Calculated properties

| formula | space group | system | theory | result |
|---|---|---|---|---|
| TaSbO5 | No. 10 | (001) biaxial strain, ε = +2.4% | PBEsol | hole mass (harmonic mean over directions) 1.678 m_e; mean in-plane stress, positive in tension 10.63 GPa |
| ScGa5N6 | No. 156 | - | PBE | hole mass (harmonic mean over directions) 0.531 m_e |
| GaAlO3 | No. 160 | (11-20) biaxial strain, ε = -1.6% | PBE | hole mass (harmonic mean over directions) 0.822 m_e; energy relative to the unstrained cell 5.171 meV/atom; mean in-plane stress, positive in tension -5.270 GPa |
| HfSnSi2O8 | No. 47 | - | PBEsol | hole mass (harmonic mean over directions) 1.849 m_e; shear modulus (Hill average) 114.9 GPa; Young's modulus (Hill average) 296.2 GPa; Poisson's ratio (Hill average) 0.289; longitudinal speed of sound in a polycrystal 7.720 km/s |